formula  symmetry  theory  enthalpy of formation [eV/atom]
YScCuAg  F-43m, cubic  PBEsol  -0.25
ordered K0.25Na0.75CN  Pm, monoclinic  r2SCAN+D4  -0.28